Calculated properties

clean TiN(100), surface Ti atom (bonded to 5 N, and to O of the adsorbate; 0.1 Å above the adsorbate-free surface's top heavy atom; one of 2 alike) beside intact adsorbed O3, coverage 0.86 per nm² by PBEsol ΔSCF on r²SCAN+rVV10 geometries (remark: its lab check passed, but had no case like this; its calibration, in a metal, may not carry over; at best metastable, as a reacted form is lower) -> Fermi-referenced Ti 2p3/2 XPS binding energy calibrated to a single measured peak 455.14 eV
OH-terminated anatase TiO2(001) (4.7 terminal OH nm⁻²), Ti atom (in C9H21O3Ti; bonded to 3 O, and to 2 O of the surface) of the adsorbed product of the step O-H* + Ti(OiPr)4 → O-Ti(OiPr)3* + iPrOH, coverage 0.78 per nm² by HSE06 ΔSCF on r²SCAN+rVV10 geometries (remark: its lab check passed, but had no case like this; the real surface's full reconstruction is left out; its calibration, in a metal, may not carry over; the product may have lower forms; less sure for a transition metal in a compound) -> EB(Ti 2p3/2) (adsorbate-free surface E_vac = 0, calibrated to one experimental line) 462.72 eV
bare (001) surface of C54-TiSi2, surface Ti atom (bonded to H and 7 Si, and to N and Si of the adsorbate; 0.1 Å above the adsorbate-free surface's top heavy atom) beside reacted trisilylamine (split into H8NSi3 (on Si and Ti) and H (on Si and Ti)), coverage 0.64 per nm² by PBEsol ΔSCF on r²SCAN+rVV10 geometries (remark: its lab check passed, but had no case like this; the thin slab distorts; the surface is metastable, as it has a lower form; its calibration, in a metal, may not carry over; other products may be lower) -> Fermi-referenced Ti 2p3/2 XPS binding energy calibrated to a single measured peak 453.96 eV
amorphous Si3N4 with NH2 and NH surface densities of 4.3 and 4.3 nm⁻², respectively, Ti atom (bonded to 4 N, and to N of the surface) of intact adsorbed Ti(NMe2)4, coverage 0.86 per nm² by PBEsol ΔSCF on r²SCAN+rVV10 geometries (remark: its lab check passed, but had no case like this; one small patch, and a learned potential made the glass; the surface is metastable, as it has a lower form; partly dissociated, with a bond stretched by over 18%; its calibration, in a metal, may not carry over; a bond of the surface opens; less sure, as electrons probably drifted into a level that the hole pulls down; less sure for a transition metal in a compound) -> EB(Ti 2p3/2) (adsorbate-free surface E_vac = 0, calibrated to one experimental line) 460.03 eV